## AgCdAlTe₃ (space group Cm), p-type carriers
r2SCAN with spin–orbit coupling results
remark: The undoped crystal's own electrons and holes change the coefficient by 10 μV/K or more up to 10¹⁸ per cm³ at 900 K, and the second set's often at heavier doping and lower temperature too. Those values hang on the gap, and on giving electrons and holes the same relaxation time. r2SCAN usually makes a gap too narrow. HSE06 gives these bands a gap of 1.22 eV
maximum power factor divided by relaxation time at 300 K: 9.8 ×10¹⁰ W/(m K² s)
maximum power factor divided by relaxation time at 600 K: 20 ×10¹⁰ W/(m K² s)
maximum power factor divided by relaxation time at 900 K: 29 ×10¹⁰ W/(m K² s)

## LiTlHPO₃ (space group C2), electrons in the conduction band
HSE06 with spin–orbit coupling results
maximum power factor divided by relaxation time at 300 K: 13 ×10¹⁰ W/(m K² s)
maximum power factor divided by relaxation time at 600 K: 21 ×10¹⁰ W/(m K² s)
maximum power factor divided by relaxation time at 900 K: 22 ×10¹⁰ W/(m K² s)